Calculated properties

r2SCAN gives Nb6WAl (Amm2) a formation energy of -0.10 eV per atom.